Compound  Space group  expt.  Functional  Result
dichlorophosphazene (PNCl₂)  Ama2, #40  -  DFT-HSE06  theoretical least direct gap 5.26 eV
K-Pt-Bi compound KPtBi  P2₁3, #198  -  DFT-HSE06  theoretical band gap 0.00 eV
BaZnSb2  I4/mmm  -  DFT-r2SCAN  bulk modulus 42 GPa
β-MgCl2  P-3m1  MgCl2 (R-3m): band gap 9.2 eV  DD-RSH-CAM  theoretical band gap 8.87 eV